| compound | space group | system | theory | remark | result | lab value |
|---|---|---|---|---|---|---|
| orthorhombic MgBa2O3 | Fddd | (113) surface | r2SCAN | perhaps lowered by a distortion | surface energy 0.21 J m-2 | - |
| monoclinic ScYSi2O7 | C2 | - | r2SCAN | - | K0 155 GPa | - |
| monoclinic NaRhS2O8 | C2/m | - | r2SCAN+rVV10 | - | shear modulus G 37 GPa; modulus of elasticity 91 GPa | - |
| tetragonal V8N | P42/mnm | (111) surface | r2SCAN | - | surface energy 2.98 J m-2 | - |
| Bi5Fe2O12 | C2/m | - | r2SCAN+U | - | enthalpy of formation -1.33 eV/atom | - |
| monoclinic Rh2BaSi9 | C2/c | - | r2SCAN | - | ρ 4.75 g cm⁻³; ΔE vs. competing phases 11 meV atom⁻¹; cohesive energy 4.97 eV/atom | - |
| triclinic Bi4O7 | P-1 | (101) surface | r2SCAN+rVV10 | may be polar | surface energy 0.76 J m-2 | - |
| hexagonal MnS | P63/mmc | (20-21) surface | r2SCAN | - | surface energy 0.72 J m-2 | - |
| monoclinic Ge3As2P | C2/m | - | an optimally tuned hybrid (PBE-based) | - | tuned percentage of short-range HF exchange 23.9 %; second central moment of the Wannier function used in the tuning procedure 3.66 Å² | - |
| Eu5Nb4O15 | P-3m1 | - | r2SCAN | - | calculated E_gap 0.00 eV | - |
| rock-salt BiY | - | - | r2SCAN+rVV10 | - | atomic volume 31.1 A^3/atom | - |
| orthorhombic V5Ge4 | Pnma | u: 3.1, j: 0.48, double counting: fixed, bands: pbesol, kelvin: 600 | PBEsol+DMFT at 600 K with U = 3.1 eV, J = 0.48 eV and a fixed double counting | - | minimum of the magnetic-ion character at the VBM and at the CBM (DMFT, 0 if gapless or if the gap is set by a wide band) 0.00 % | - |
| post-perovskite IrCaO3 | - | - | HSE06 | - | calculated direct band gap 1.51 eV; ρ 8.27 g cm⁻³; ΔE vs. competing phases -17 meV atom⁻¹ | - |
| orthorhombic Li2KAs | Pmmn | - | r2SCAN | - | calculated E_gap 1.20 eV | - |
| hexagonal Sn4Ga2Mn6Zr | P6/mmm | - | r2SCAN | - | maximum local magnetic moment 3.63 μB; magnetic polarization J 0.00 T; absolute spin polarisation at the Fermi level 0.00 %; FM stabilisation energy against the most favourable competing order -16 meV per magnetic atom | - |
| orthorhombic MgTe2O5 | Pbcn | - | HSE06 | - | calculated direct band gap 3.34 eV | - |
| AlSI | Pca21 | - | derived from diffusion Monte Carlo on cohesion (with LDA's fixed nodes) and from the RPA on formation and cohesion (on r2SCAN's orbitals) | - | cohesive energy missed by the RPA 0.19 eV/atom | - |
| tetragonal ordered CuIn0.5Al0.5S2 | I-4 | - | r2SCAN | - | total magnetic moment per atom 0.00 μB/atom | - |
| monoclinic Ag2SiS3 | P21/c | - | r2SCAN+rVV10 | - | ρ 4.49 g cm⁻³; ΔE vs. competing phases 7 meV atom⁻¹; cohesive energy 3.85 eV/atom | density = 4.3988 g/cm³ (monoclinic, calculated from X-ray cell) |
| MgSiF6 | R-3 | - | diffusion Monte Carlo on cohesion (with LDA's fixed nodes) | - | DMC cohesive energy 5.111 eV/atom | - |
| orthorhombic NaClO4 | Cmcm | (010) surface | r2SCAN | - | surface energy 0.15 J m-2 | - |
| orthorhombic ZnTi4N2 | Cmcm | - | r2SCAN | - | atomic volume 12.3 A^3/atom | - |
| A15 Nb3Ge | Pm-3n | (321) surface | r2SCAN | - | surface energy 2.09 J m-2 | - |
| CuScSeS | P3m1 | - | r2SCAN | - | atomic volume 19.7 A^3/atom | - |